First-principles data

N,N'-dimethylacetamidine adsorbed on α-cristobalite SiO2(101) with 4.9 single silanols per nm², coverage 0.61 per nm², reacted: C4H11N2 (with H from the surface, unbound) / rev-vdW-DF2//r²SCAN+rVV10 (remark: the same calculation in r2SCAN+rVV10 missed its lab check; other products may be lower) / reactive adsorption energy from the gas (negative if exothermic) -1.31 eV
SiMeCl3 adsorbed on amorphous Al2O3 with 7.2 OH per nm², coverage 0.90 per nm², reacted: split into SiCH3Cl2 (on O) and Cl (unbound), 1 Si-Cl bond opened / RPBE-D3//r²SCAN+rVV10 (remark: not checked against measurements; one small patch, and a learned potential made the glass; the surface is metastable, as it has a lower form; other products may be lower) / reactive adsorption energy from the gas (negative if exothermic) -1.56 eV
hexafluoroacetylacetone (enol) adsorbed on hydroxylated monoclinic HfO2(-111), with 2.3 terminal OH and 2.3 bridging OH per nm², coverage 0.76 per nm², reacted: split into C5HO2F6 (on Hf) and H (on O), 1 O-H bond opened / HSE06-D3//r²SCAN+rVV10 (remark: not checked against measurements; other products may be lower) / reactive adsorption energy from the gas (negative if exothermic) -2.17 eV
HCl + clean bixbyite Y2O3(111) system, coverage 0.52 per nm², reacted: split into Cl (on Y) and H (on O), 1 Cl-H bond opened / ωB97M-V//r²SCAN+rVV10 (remark: not checked against measurements; other products may be lower) / reactive adsorption energy from the gas (negative if exothermic) -3.67 eV